We ran r2SCAN ΔSCF on HSE06 geometries on a Si atom (bonded to 3 O at 1.63 to 1.68 Å and 1 Si at 2.58 Å; 1.4 Å from the defect's centre; 2.0 Å into the amorphous SiO2 from the interface) at an O vacancy (charge 0; 3.1 Å into the amorphous SiO2 from the interface) in a stack of a-ZrO<sub>2</sub>/a-SiO<sub>2</sub> stack (remark: atoms' shifts narrowly missed their lab check; one small model of the interface; the frozen core made Si's shifts 12% too large in test molecules) and found that its core-level Si 2p binding-energy shift (relative to the same atom without the defect) is -0.79 eV. We ran r2SCAN ΔSCF on r2SCAN+rVV10 geometries on a Hf atom (in C9H24HfN3; bonded to 3 N, and to 2 O of the surface) of the adsorbed product of the step O-H* + Hf(NEtMe)4 → O-Hf(NEtMe)3* + HNEtMe on hydroxylated wurtzite ZnO(10-10), with 3.0 terminal OH, 3.0 bridging OH and 3.0 H2O per nm² (coverage 0.75 per nm²) (remark: not checked against measurements; the product may have lower forms; less sure for a transition metal in a compound) and found that its core-level Hf 4f7/2 binding-energy shift (relative to Hf bonded to 4 N in gaseous Hf(NEtMe)4) is -0.24 eV, its initial-state part of the Hf 4f7/2 shift (relative to Hf bonded to 4 N in gaseous Hf(NEtMe)4) is 0.46 eV and its final-state (screening) part of the Hf 4f7/2 shift (relative to Hf bonded to 4 N in gaseous Hf(NEtMe)4) is -0.70 eV. When N on the O site (NO) in rhombohedral LaAlO<sub>3</sub> (charge +3, C1 symmetry, further mode above the host's phonon bands: the highest of 3, largest on an O with 2 Al and 3 La as neighbours) is calculated with r2SCAN meta-GGA, the harmonic wavenumber is 862 cm-1. We ran r2SCAN meta-GGA on Zr_Si near the o-phase Hf<sub>0.5</sub>Zr<sub>0.5</sub>O<sub>2</sub>(100)/amorphous SiO<sub>2</sub> heterointerface (site in the amorphous SiO<sub>2</sub> film, 1.1 Å off interface 1, CN = 4 (O)) (remark: one site in one model; one charge is only metastable; the same calculation in HSE06 missed its lab check) and found that its transition level above valence band of orthorhombic Hf0.5Zr0.5O2 (0/-1) is 4.71 eV. We ran r2SCAN meta-GGA on Al diffusion along the Σ7 (321)[-111] symmetric tilt grain boundary in bcc Mo (remark: this method missed its lab check) and found that its segregation energy from its most stable site in bulk Mo (negative if bound) is -0.40 eV. When the reaction CaCl2(py)* + 2 H* (on O) → Ca vacancy holding 2 H + CaCl2(py)(g) (py = pyridine) at a top Ca atom (originally bonded to 5 O) on bare CaO(100) (1.37 nm² cell) is calculated with RPBE//r2SCAN+rVV10 (remark: not checked against measurements; a state may be metastable), the desorption energy of the etch product is 2.18 eV. When the reaction Al(EtCp)I2* → AlI2* + (EtCp)* on Al/Ir-terminated IrAl(110) is calculated with RPBE//rev-vdW-DF2 (remark: an adsorbate's ring lies on the surface, and has nearly left its metal; further bonds break past the saddle), the activation barrier from the adsorbed reactant is 0.68 eV. We ran HSE06 hybrid DFT on Nb on Hf's site next to Sr on Hf's site in monoclinic HfO2 (P21/c) (charge -2, spin 1/2, about C1 symmetry, nucleus: O with 3 Hf at 2.06 to 2.31 Å and 1 Nb at 2.32 Å, 2.32 Å from the atom with the most spin) (remark: the sign means little, as η is near 1) and found that its quadrupole coupling eQVzz/h of ¹⁷O is 1.14 MHz and its field-gradient asymmetry η is 0.95. We ran RPBE//r2SCAN+rVV10 on the reaction NH2(surface) + HCl(g) → Cl(surface) + NH3(g) on GaN(0001) (initially 0.75 ML NH<sub>2</sub> + 0.25 ML NH<sub>3</sub> filling the Ga top sites) with 5.7 Cl atoms per nm² in place of NH<sub>2</sub> (cell area 1.05 nm²) (remark: not checked against measurements; the polar slab has an unscreened field) and found that its mean reaction energy (from zero up to this coverage) is -0.92 eV and its mean reaction energy (from 2.9 per nm² up to this coverage) is -0.75 eV. We ran HSE06 (relaxed in HSE06) on H at an interstitial site in amorphous Sn-Zn oxide (Sn:Zn = 1:1 at. ratio) (remark: a learned potential made the glass; probably too shallow; leaves out levels buried in the valence band) and found that its standard deviation over sites of the filled Kohn-Sham level of H (charge -1) is 0.18 eV. We ran r2SCAN meta-GGA on an extra In atom in amorphous LaAlO3 (charge +2, Fermi level at mid-gap, mean over cells' lowest sites) (remark: not checked against measurements; a learned potential made the glass) and found that its solution energy (against bulk In) is 1.50 eV and its solution energy (against a free In atom) is -0.90 eV. When a defect pair of Ti on the Zr site and a native O interstitial (Ti<sub>Zr</sub>–O<sub>i</sub>) in monoclinic ZrO<sub>2</sub> (charge +1, spin 1/2, about C1 symmetry, nucleus: O with 3 Zr at 2.05 to 2.15 Å and 1 O at 2.36 Å, 2.36 Å from the atom with the most spin) is calculated with r2SCAN on HSE06 geometries, the quadrupole coupling eQVzz/h of ¹⁷O is 0.93 MHz and the net spin on the atom (in its Voronoi cell) is 0.090 electrons. When a free-standing (110) nanofilm (thickness 1.87 nm) of TaN (Fm-3m) (12-layer slab at 300 K, current in the [1-10] direction) is calculated with PBEsol on rescaled r2SCAN geometries (remark: not checked against measurements), the ballistic conductance per width (Fermi level shifted by -0.2 eV) is 12.9 G₀/nm, the ballistic conductance per width (Fermi level shifted by -0.1 eV) is 13.5 G₀/nm, the ballistic conductance per width (Fermi level shifted by +0.1 eV) is 14.7 G₀/nm and the ballistic conductance per width (Fermi level shifted by +0.2 eV) is 14.8 G₀/nm. When an O atom (neighbours Ga at 1.86 Å (which has 4 O), Zn at 2.06 Å (4 O), In at 2.12 Å (6 O), In at 2.23 Å (6 O)) in amorphous InGaZnO_x (In/Ga/Zn molar ratio 1/1/2) (quenched, defect-free, sample ID 5, 1 eV broadening applied, energy calibrant: measured ZnO peak) is calculated with r2SCAN with a full core hole (remark: such values missed their lab check; a learned potential made the glass), the onset of the O K-edge absorption (where the cross-section reaches 0.25 Mb) is 532.62 eV, the centroid of the O K-edge absorption (over 528 to 548 eV) is 538.50 eV, the peak energy of the O K-edge absorption (1st of 2 peaks) is 534.8 eV and the peak energy of the O K-edge absorption (2nd of 2 peaks) is 538.6 eV. When Rh on Nb's site in ferroelectric LiNbO3 (R3c) is calculated with DD-RSH-CAM (remark: less sure for a partly filled d or f shell; a charge may not be stable), the transition level above valence band (+2/+1) is 1.82 eV and the transition level below conduction band (+2/+1) is 4.37 eV. We ran HSE06 on r2SCAN+rVV10 geometries on vacancy-compensated Ga-doped ZnO in the layered hexagonal phase, kept flat, with 8.33% Ga and 4.17% vacancies per cation site (fully relaxed Zn<sub>42</sub>Ga<sub>4</sub>O<sub>48</sub> supercell, one special quasi-random structure) (remark: not checked against measurements) and found that its highest filled level relative to the wurtzite phase's (aligned at the anions) is -0.29 eV and its lowest empty level relative to the wurtzite phase's (aligned at the anions) is 0.05 eV. When the aqueous cleavage of the In-O bond of In(OH)2(H2O)-OIn(OH)2(H2O) (a cluster model of In2O3) by HF2⁻ with NH4⁺ (3 further explicit waters, etchant at 1 mol/L, its parts already together, a path on which the metal first binds the new group) is calculated with LC-ωPBE-D3(BJ)/SMD//B3LYP-D4 (remark: this method missed its lab check; includes the metal's uptake of water; the metal may hold too few waters; forms with a further bridge, which can be much lower, were left out), the Gibbs energy of the reactant complex relative to the separated reactants (25 °C) is -70.6 kJ/mol, the Gibbs energy of the first intermediate relative to the separated reactants (with the bond whole and a new group other than water on the metal, 25 °C) is -81.1 kJ/mol, the Gibbs energy of the second transition state relative to the separated reactants (In-F forms, 25 °C) is -52.3 kJ/mol, the Gibbs energy of the second intermediate relative to the separated reactants (with the bond whole and a new group other than water on the metal, 25 °C) is -84.1 kJ/mol and the Gibbs energy of the third transition state relative to the separated reactants (In-O breaks, 25 °C) is -51.6 kJ/mol. When a Si atom (bonded to 1 F at 1.57 Å and 3 O at 1.61 to 1.62 Å; bonded to the added F; 3.4 Å into the amorphous SiO2 from the interface) at a Si dangling bond (backed by three O) with added F (charge 0; 2.6 Å into the amorphous SiO2 from the interface) in a stack of model 4 of the SiO<sub>2</sub>/Si(001) interface is calculated with HSE06 ΔSCF (remark: atoms' shifts narrowly missed their lab check; one small model of the interface; the frozen core made Si's shifts 12% too large in test molecules; includes this model's interface dipole), the core-level Si 2p binding-energy shift (relative to the mean line inside the Si without the defect) is 4.13 eV. When the reaction La-O + CH3OH → La-OCH3 + H-O of one molecule with one La-O bond in amorphous La2Si2O7 (at one 2.64 Å bond picked as typical, with the attacked La bonded to 8 O, and the leaving O to 1 Si and 3 La at angles of 94°, 98° and 113° to the bond) is calculated with transition-state theory on r2SCAN+rVV10 (remark: not checked against measurements; a learned potential made the glass; other bonds change too; no tunnelling or back reaction), the log10 of the prefactor in s⁻¹ (including the zero-point term, 25 °C) is 13.4, the log10 of the prefactor in s⁻¹ (including the zero-point term, 400 °C) is 13.4 and the log10 of the prefactor in s⁻¹ (including the zero-point term, 900 °C) is 13.5. When gaseous GeCl2(NHMe2) (name: dichloro(dimethylamine)germanium) is calculated with binary-encounter-Bethe (BEB) theory on G0W0 levels//ωB97X-D3(BJ) (remark: not checked against measurements), the electron-impact ionization rate coefficient (Maxwellian electrons, kT = 2 eV) is 6.2e-16 m³/s, the electron-impact ionization rate coefficient (Maxwellian electrons, kT = 3 eV) is 4.8e-15 m³/s, the electron-impact ionization rate coefficient (Maxwellian electrons, kT = 5 eV) is 3e-14 m³/s and the electron-impact ionization rate coefficient (Maxwellian electrons, kT = 10 eV) is 1.5e-13 m³/s. We ran harmonic transition-state theory on rev-vdW-DF2 on the surface reaction TiF₄* + SiI₃* ⟶ TiF₃* + SiFI₃* on the Si/Ti-terminated Ti₅Si₃(0001) slab (remark: this method missed its lab check on barriers; the program warned about an electronic state) and found that its log10 of the forward rate constant in s⁻¹ (200 °C, per site at unit coverages) is -6.7, its log10 of the forward rate constant in s⁻¹ (300 °C, per site at unit coverages) is -3.2, its log10 of the forward rate constant in s⁻¹ (400 °C, per site at unit coverages) is -0.8 and its log10 of the backward rate constant in s⁻¹ (300 °C, per site at unit coverages) is 11.1. We ran r2SCAN+rVV10 on rev-vdW-DF2 geometries on an ordered monolayer of the carboxylic acid C9H18O2 (R-COOH → RCOO* + ½ H2, R = octyl) on bare Ir(111) surface (packing density 3.93 molecules/nm², 1 per supercell) (remark: not checked against measurements; a thicker slab probably binds a little more strongly) and found that its reaction energy per molecule (from the uncoated surface and the gas, negative if favourable) is -1.51 eV. When vacant As site near the boundary between HfO<sub>2</sub> and GaAs(110) (site 5.0 Å inside GaAs from interface 1, where the upper (110) face of GaAs meets HfO<sub>2</sub>, with 4 Ga nearest neighbours) is calculated with HSE06 hybrid DFT (remark: one site in one model), the net spin moment (charge state -1) is 0.00 μB and the shortest distance across the vacancy, Ga-Ga (charge state -1) is 2.75 Å. When diffusion of the interstitial C along the coincidence interface of C54 TiSi2(001) with bcc Ta(110) (matched at 6:15 surface cells, rotated by 10.7°, Ta strained by 1.6% and 0.2%, with a the shortest axis and c the longest) is calculated with DFT (PBEsol) (remark: the same calculation in r2SCAN missed its lab check; an idealized interface; the defect probably lies lower away from the interface), the migration barrier (along [110]) is 1.78 eV, the migration barrier (in the plane, perpendicular to [110]) is 1.78 eV, the migration barrier in the easiest direction minus the bulk's is 0.84 eV and the migration barrier in the easiest direction minus the bulk's, plus the segregation energy is -2.21 eV. When a defect pair of Li on the Al site and Sc on the Al site (LiAl–ScAl) in wurtzite AlN (P6<sub>3</sub>mc) (charge -1, spin 1/2, about Cs symmetry, nucleus: Al with 4 N at 1.88 to 1.91 Å, 2.92 Å from the atom with the most spin) is calculated with HSE06 hybrid DFT, the quadrupole coupling eQVzz/h of ²⁷Al is 1.86 MHz, the field-gradient asymmetry η is 0.83, the net spin on the atom (in its Voronoi cell) is -0.002 electrons, the net s spin on the atom (in its PAW sphere) is 0.001 electrons and the net p spin on the atom (in its PAW sphere) is -0.001 electrons. We ran harmonic transition-state theory on RPBE//rev-vdW-DF2 on the surface reaction N<sub>2</sub>H<sub>4</sub>(ads) → 2 NH<sub>2</sub>(ads) on Rh(111) with CO preadsorbed at a coverage of 9.9 nm⁻² (A = 1.01 nm²) and found that its log10 of the forward rate constant in s⁻¹ (200 °C) is 2.3, its log10 of the forward rate constant in s⁻¹ (300 °C) is 4.3, its log10 of the forward rate constant in s⁻¹ (400 °C) is 5.8 and its log10 of the backward rate constant in s⁻¹ (300 °C, per site at unit coverages) is 1.7. When the reaction Co(iPr-dad)* → Co(CH3CH(CH3)NCHCNCH(CH3)CH3)* + H* on Co/Si-terminated CoSi2(110) (iPr-dad: 1,4-diisopropyl-1,4-diazabutadiene) is calculated with r2SCAN+rVV10//rev-vdW-DF2 (remark: the same calculation in rev-vdW-DF2 missed its lab check; the barrier may be too low, as DFT didn't follow the whole path; the barrier may be far too high, as the path may not begin at the reactant's lowest pose), the activation barrier from the adsorbed reactant is 0.89 eV. When In on Ga's site next to Si on Ga's site in beta-Ga2O3 (C2/m) (charge +1, at a 6-fold site of Ga and a 4-fold site of Ga, C1 symmetry) is calculated with HSE06 at r2SCAN's lattice, the mean distance from Si to 4 O neighbours (for the defect's Si) is 1.645 Å. When one Ti atom on free-standing monolayer h-BN with a single B vacancy, at 6% biaxial tension is calculated with HSE06+rVV10 on r2SCAN+rVV10 geometries (remark: the same calculation in r2SCAN+rVV10 missed its lab check), the energy relative to an adatom on the pristine sheet (at its deepest site) is -11.09 eV and the energy relative to an adatom on the pristine sheet (at the transition state for passing through) is -10.93 eV. When H at an interstitial site near the interface between HfO<sub>2</sub>/SiO<sub>2</sub> and strained Si<sub>0.5</sub>Ge<sub>0.5</sub>(001) (in-plane lattice parameter of Si) (1.3 Å into amorphous SiO<sub>2</sub> from interface 1, the upper Si<sub>0.5</sub>Ge<sub>0.5</sub>(001) face against SiO<sub>2</sub>, bonded to 1 Si at charge +1 and to 1 Si at charge -1) is calculated with HSE06 hybrid DFT (remark: one site in one model; its rebonding leaves an atom further out short of a bond), the net spin moment (charge state 0) is 1 μB, the length of the H atom's shortest bond, to Si (charge state 0) is 1.476 Å, the intrinsic atomic orbital (IAO) charge of the H atom (charge state 0) is -0.16 e and the largest Hirshfeld spin of one atom, on Ge (charge state 0) is 0.43 μB. When an added molybdenum atom in sp²-hybridized amorphous BN (net charge +1, Fermi energy at midgap, cell average over ground-state sites) is calculated with HSE06 on r2SCAN geometries (remark: not checked against measurements; the glass is a bond-switching model; the glass settled further in some cells), the solution energy (against a free Mo atom) is -3.14 eV. When an In atom (bonded to 6 O; to 7 O without the defect; 2.61 Å from the defect) at an O vacancy (charge 0; the missing O was bonded to 3 In and 1 Zn; nearest metals In at 1.9 Å, In at 2.2 Å, Zn at 2.5 Å, In at 2.6 Å and Ga at 3.2 Å) in amorphous In-Ga-Zn oxide (In:Ga:Zn = 4:1:1) is calculated with LAK on r2SCAN geometries (remark: such values missed their lab check, which had only other elements; a learned potential made the glass; the sign means little, as η is near 1), the quadrupole coupling C_Q of ¹¹⁵In is -216 MHz.